cyclo[CH(SiCl$_{2}$)CHCHCHCH](ads) → cyclo[CH(SiCl)CHCHCHCH](ads) + Cl(ads) over Si-terminated NiSi$_{2}$ (111) by rev-vdW-DF2 (remark: this method missed its lab check) → forward barrier E$_{a}$,fwd, referenced to the adsorbed reactant 0.89 eV
gas-phase reaction e + BaCl$_{2}$ → BaCl + Cl⁺ + 2e by ωB97M-V//ωB97X-D3(BJ) (remark: not checked against measurements) → 0 K thermochemical limit for the reaction 18.07 eV
F-substituted bixbyite In$_{2}$O$_{3}$(111) (initially bare, 1.7 O nm⁻² replaced, 2 F for each), 1.78 nm² supercell by r²SCAN+rVV10 (remark: from a provisional projection) → mean ICOHP of the intact In–O back bonds before modification, for surface In bonded to 1 F of the added atoms -3.48 eV, mean ICOHP of remaining indium–oxygen back bonds after the modification at surface In attached to 1 added F -3.52 eV
polar o-HfO$_{2}$ with 12.5% of the cations replaced by Cr and 3.12% of the O sites left vacant as compensation, relaxed lattice parameters and positions (zero stress), one Hf$_{28}$Cr$_{4}$O$_{62}$ SQS, no configurational averaging by r²SCAN+rVV10 (remark: not checked against measurements) → cell parameter a 5.204 Å, b 4.990 Å, cell parameter c 5.042 Å
BBr3 adsorbed on hydroxylated α-Al2O3(0001), with 15.3 bridging OH per nm², coverage 0.73 per nm², intact by ωB97M-V//r²SCAN+rVV10 (remark: not checked against measurements; a bond of the surface opens) → binding energy to the surface (negative if bound) -1.64 eV
reaction of Sn(OH)$_{3}$-NHSn(OH)$_{3}$ (a model cluster for the oxidized tin nitride surface) with H$_{2}$O$_{2}$ in water that breaks the Sn–N bond without O–O cleavage, 3 added explicit waters, c(etchant) = 1 mol/L, via initial addition of the new group to the metal by r²SCAN-D4/SMD//B3LYP-D4 (remark: this method missed its lab check; includes the metal's uptake of water; the metal may hold too few waters; forms with a further bridge, which can be much lower, were left out) → complexation free energy at 25 °C (reactant complex minus separated reactants) -116.5 kJ mol⁻¹, Gibbs energy of the first transition state relative to the separated reactants (Sn-O forms, Sn-O breaks and H transfer, 25 °C) -18.8 kJ/mol, relative Gibbs energy ΔG of the intermediate (bond uncleaved, incoming non-water group bound to the metal, 25 °C, separated reactants as zero) -106.7 kJ mol⁻¹, ΔG of TS2 vs. separated reactants (Sn–N cleavage, 25 °C) -50.0 kJ mol⁻¹, ΔG of the product complex vs. separated reactants (25 °C) -109.4 kJ mol⁻¹
H_i in a-In-Ga-O (In:Ga = 2:1), sample #8 (180 atoms), Fermi level at the CBM, relative to ½H$_{2}$ by HISS (remark: a learned potential made the glass; the activation energy is too high, to judge by measurements) → E$_{f}$ + E$_{m}$ (lowest formation energy, long-range migration barrier), q = +1 0.55 eV
(2×2)-O_hcp/Ru(0001) at θ_O = 0.25, surface Ru atom (bonded to O and 9 Ru, and to C of the adsorbate; 1.0 Å below the adsorbate-free surface's top heavy atom; one of 2 alike) beside reacted AlMe3 (split into C2H6Al (on O and Ru) and CH3 (on Ru)), at a coverage of 0.99/nm² by r²SCAN+rVV10 (remark: other products may be lower) → d(Ru–O) 2.05 Å, minimum Ru–Ru bond length 2.56 Å, longest Ru–Ru bond 2.88 Å, d(Ru–C_ads) 2.24 Å
monoclinic HfO$_{2}$ (P2$_{1}$/c), Hf self-interstitial, M$_{tot}$ = 0 μ_B at q = 0, M$_{tot}$ = 1 μ_B at q = -1 by HISS (remark: a lower electronic state was found; the host also self-traps holes; such values missed their lab check) → emission FWHM at 0 K for hole capture in charge state -1 0.39 eV
LaPd$_{2}$Sb$_{2}$ (P4/nmm), r2SCAN-optimized geometry by DFT-HSE06 → average Fermi velocity 7.81 ×10⁵ m/s
BPSG oxide with atomic ratios B/Si = 3/14 and P/Si = 2/14 (simulation cell Si$_{28}$B$_{6}$P$_{4}$O$_{75}$), reaction P-O + NH3 → P-NH2 + H-O of one molecule with one P-O bond, at one 1.56 Å bond picked for a low transition state, with the attacked P bonded to 4 O, and the leaving O to 1 B and 1 P at an angle of 110° to the bond, at the transition state by r²SCAN+rVV10 (remark: the glass is a bond-switching model; other bonds change too; the highest of 2 saddles) → net atomic charge on the attacked P (Bader) 3.70 e, Bader charge of the leaving oxygen -1.41 e, Bader charge on the N atom of the molecule -1.43 e, net atomic charge of the transferred H from Bader analysis 0.58 e
stack of two identically oriented ZrSe$_{2}$ monolayers arranged as AbC AbC, registry given bottom first, anions in caps by optB86b-vdW (remark: not checked against measurements; sensitive to the choice of valence shells) → vertical separation between the closest atomic planes of neighboring layers 2.969 Å
copper interstitial in amorphous GeO$_{2}$, charge +2, Fermi level at the gap centre, ⟨lowest-energy site⟩ averaged over the simulation cells by PBEsol on r²SCAN geometries (remark: not checked against measurements; a learned potential made the glass) → formation energy with μ_Cu = E(bulk Cu) 1.46 eV, solution energy relative to an isolated Cu atom -2.61 eV
amorphous In-Zn-O with In:Zn = 5:1, O atom (bonded to 2 In and 1 Zn; to 3 In and 1 Zn without the defect; 3.12 Å from the defect) at an O vacancy holding one H (charge +1; as H on metal; the missing O was bonded to 1 In and 2 Zn; nearest metals In at 1.8 Å, Zn at 2.1 Å, Zn at 2.7 Å, In at 3.6 Å and In at 3.6 Å) by HSE06 on r²SCAN geometries (remark: such values missed their lab check; a learned potential made the glass) → nuclear quadrupole coupling constant C_Q of ¹⁷O 4.81 MHz
molybdenite (MoS$_{2}$) (P6$_{3}$/mmc), Bi atom occupying a S lattice site by DD-RSH-CAM (remark: this method missed its lab check) → max. stable charge state q 0.00 e, lowest stable charge state q -1 e
InSb (F-43m), slip by 1/2[1-10] on (111), in the shuffle set, under 3% compressive strain along the plane's normal, counting the work against that constant stress by DFT-r2SCAN → modulus of the Burgers vector for this slip 4.635 Å